DFT results

amorphous SiO₂ with a surface OH density of 4.1 nm⁻², band of the Si-O stretch of O bonded to Hf and Si (mixed with the Hf-O stretch of O bonded to Hf and Si; one mode per cell) at the reacting site before the step O-H* + O-HfI3* → (O)2HfI2* + HI (earlier: HfI4 binds at O-H and loses I as HI), simulation cell of 1.5 nm² / PBEsol (remark: one small patch, and a learned potential made the glass) / mean bond distance of the stretching bonds: 1.601 Å